First-principles data

Within r²SCAN, the (121) facet of Co4 Si1 in I4/m (terminated by Co4 Si1 over Co4 Si1) is found to have a WF of 4.94 eV.
The (011) facet of Ru3 W1 in Pmm2 (terminated by Ru over Ru and W) was studied in r²SCAN, where its WF equals 4.45 eV.
The (010) facet of Sb2 Sc3 Te1 in Immm (terminated by Sb2 Sc3 Te1 over Sb2 Sc3 Te1) was studied in r2SCAN+rVV10, where its WF equals 3.63 eV.
Within r²SCAN, the (0001) facet of Ca1 Hg1 Pb1 in P6_3/mmc (terminated by HgPb over Ca) is found to have a WF of 4.37 eV.
The (111) surface of YCoC2 in Amm2 (ending in Co over Y) was studied in r²SCAN, where its WF equals 3.22 eV.
Within r²SCAN, the (001) facet of Ga1 Ni6 W1 in P4/mmm (terminated by 2 Ni over WNi) is found to have a WF of 4.78 eV.
Within r²SCAN, the (101) facet of Ga1 In4 Zn1 in I422 (terminated by In over Ga) is found to have a WF of 4.11 eV.
Within r²SCAN, the (001) facet of Al8 Au4 Ca1 Si1 in P4mm (terminated by Au over 2 Al, Au, 2 Al, Au and 2 Al) is found to have a WF of 4.23 eV.
Within r²SCAN, the (110) facet of B4 Os4 Sm1 in P4_2/n (terminated by a half layer of Sm over B) is found to have a WF of 3.38 eV.
The (100) facet of Ir1 Ni1 in C2/m (terminated by Ir1 Ni1 over Ir1 Ni1) was studied in r²SCAN, where its WF equals 5.25 eV.
The (10-11) surface of Ho5Sb3 in P63/mcm (ending in Sb over Ho) was studied in r2SCAN+rVV10, where its WF equals 3.37 eV.
The (101) surface of SnMoO4 in I41md (ending in Sn over O) was studied in r²SCAN, where its WF equals 3.95 eV.
Within r²SCAN, the (001) facet of As1 Pd5 in C2/m (terminated by Pd over As) is found to have a WF of 4.56 eV.
The (100) facet of ordered Hf0.2Zr0.8Zn in P4/mmm (terminated by 5 Zn over HfZr4) was studied in r²SCAN, where its WF equals 4.25 eV.
The (10-10) facet of Fe1 Sb2 Y6 in P-62m (terminated by Y over Sb and Y) was studied in r2SCAN+rVV10, where its WF equals 3.13 eV.
Within r²SCAN, the (10-11) facet of Ni5 P2 in P6_3cm (terminated by Ni over NiP and Ni2P) is found to have a WF of 4.89 eV.